Sn₂Sr₅ (space group Ibam) was studied in DFT (r2SCAN), where its net magnetization equals 0.0 μB per atom.
Within r2SCAN+rVV10 shifted to the HSE06 gap, K₂MgS₆Sn₂ (space group C2/m) is found to have an index of refraction at 589 nm for light polarized perpendicular to the ab-plane of 2.25, a refractive index along the b axis at 589 nm of 2.42 and a refractive index along the a axis at 589 nm of 2.42.
Co₃Si₂Sr (space group P6/mmm) was studied in DFT (r2SCAN), where its hyperbolic window width equals 0.00 eV and its mean imaginary dielectric constant ε₂ due to interband transitions at wavelengths of 800 to 2500 nm equals 28.
Within r2SCAN+rVV10, Rb4TlNp3Se8 (space group R-3m) is found to have a Np 5f orbital occupancy per atom of 4.1, an EF-referenced center of mass of the occupied Np 5f partial DOS of -0.88 eV, a Se 4p orbital occupancy per atom of 4.7 and an EF-referenced center of mass of the occupied Se 4p partial DOS of -2.35 eV.
Within DFT (r2SCAN), Cu₃Y₂Zn₂ (space group C2/m) is found to have a mean net atomic charge of Y from Bader analysis of 1.60 e, a mean net atomic charge of Cu from Bader analysis of -0.63 e and a mean net atomic charge of Zn from Bader analysis of -0.65 e.
Hf₂N₆TaTi₃ (space group C2/m) was studied in DFT (r2SCAN), where its imaginary part of the interband dielectric function at 3 eV equals 2.6 and its imaginary part of the interband dielectric function at 5 eV equals 4.6.
Within DFT (r2SCAN), AuAl (space group P21/m) is found to have an unscreened plasma energy of the conduction electrons of 6.43 eV, an unscreened plasma energy (minimum over polarisation directions) of 5.15 eV, a −ε1/ε2 at 633 nm of 0.03, a solar absorptance αs (opaque) of 36 %, a daylight transmittance of a 10 nm film of 18 % and a mean imaginary dielectric constant ε₂ due to interband transitions at wavelengths of 800 to 2500 nm of 20.
Within hybrid DFT (HSE06), LaMnO₄Sr (space group Cmcm) is found to have a calculated bandgap energy of 0.0 eV.
OsHBrCl6 (space group P1) was studied in r2SCAN+rVV10, where its formation energy per atom equals -0.5 eV per atom.
Ba8AsP3Cl4 (space group R-3m) was studied in r2SCAN+rVV10, where its formation energy per atom equals -2.0 eV per atom.
Within r2SCAN shifted to the HSE06 gap, CoAl2S4 (space group Fd-3m) is found to have an absorption coefficient at 589 nm from direct transitions of 0.00 per μm and a maximum theoretical PV efficiency for a 0.5-micrometer-thick absorber (direct absorption only) of 4.8 %.
Co₂Ni₂Pt (space group C2/m) was studied in DFT (r2SCAN), where its density of states at the Fermi level equals 0.95 per eV per atom.
AuScSi (space group Pnma) was studied in DFT (r2SCAN), where its minimum gold–silicon bond distance d_min equals 2.50 Å and its minimum scandium–silicon bond distance d_min equals 2.79 Å.
In₂S (indium(I) sulfide) (space group P31m) was studied in r2SCAN+rVV10, where its Fermi-level DOS projected onto In 5s orbitals (per eV per In atom) equals 0.062, its Fermi-level DOS projected onto In 5p orbitals (per eV per In atom) equals 0.067 and its Fermi-level DOS projected onto S 3p orbitals (per eV per S atom) equals 0.062.
Cl₂IPu (space group Cmcm) was studied in r2SCAN+rVV10, where its mh* along a equals 3.2 m_0, its hole mass parallel to the c-axis equals 8.1 m_0 and its hole effective mass along b equals 8.3 m_0.
Within r2SCAN+rVV10, MnFeTe4 (space group P2/m) is found to have a density of states at the Fermi level of 0.47 per eV per atom.
Within DFT (r2SCAN), GdK₂O₈RbV₂ (space group P3̄m1) is found to have a Weiss temperature θW of -1.7 K.
Ga₂MgRh₃ (space group P3̄m1) was studied in DFT (r2SCAN), where its C_abs/V of a small sphere in water (400–700 nm) equals 16 μm²/μm³ and its C_abs/V of a small sphere in water (700–1350 nm) equals 6.4 μm²/μm³.
As₇Re₃ (space group Im3̄m) was studied in DFT (r2SCAN), where its calculated Eg (with SOC) equals 0.00 eV.
AlLi₂Pt (space group F4̄3m) was studied in DFT (r2SCAN), where its shear modulus G equals 40.5 GPa, its E equals 106 GPa, its transverse contraction ratio equals 0.31, its ρ_calc equals 7.21 g cm⁻³, its bulk modulus (K) equals 91.6 GPa and its universal anisotropy index A^U equals 1.9.
CuAsSe (space group P-3m1) was studied in DFT (r2SCAN), where its average QTAIM atomic volume of Cu equals 14.8 Å³, its average QTAIM atomic volume of As equals 24.2 Å³ and its average QTAIM atomic volume of Se equals 25.4 Å³.
Within DFT (r2SCAN), ScZrFe2 (space group P4/mmm) is found to have a ρλ product along the least favorable axis of 10.3 ×10⁻¹⁶ Ω m² and a spin polarisation of the current of 24 %.
Within DFT (r2SCAN), Al₃Cu₂Mg₉Si₇ (space group P6̄) is found to have a ρλ product along the least favorable axis of 131 ×10⁻¹⁶ Ω m².
Bi₂O₂Te (bismuth oxytelluride) (space group I4/mmm) was studied in DFT (r2SCAN), where its band gap pressure coefficient equals 35.8 meV/GPa, its calculated band-gap deformation potential dE_g/d ln V equals -2.77 eV, its calculated volume deformation potential of the minimum direct band gap equals -3.94 eV and its bulk modulus (K) equals 77.6 GPa.